According to TPSS, a rhenium dopant on a vanadium site ($\mathrm{Re_{V}}$) in monoclinic CaV$_2$O$_6$ in C2/m, no. 12 (25% Re doping) has a calculated largest energy gap near the Fermi level of 2.031 eV and a calculated E$_{LUMO}$ − E$_{HOMO}$ of 0.000 eV.
At the r²SCAN level, a cobalt dopant on a copper site (CoCu) in spinel GeCu$_2$O$_4$ (1 in every 8 substituted) (remark: not the ground state) shows a calculated largest energy gap near the Fermi level of 0.300 eV and a calculated E$_{LUMO}$ − E$_{HOMO}$ of 0.300 eV.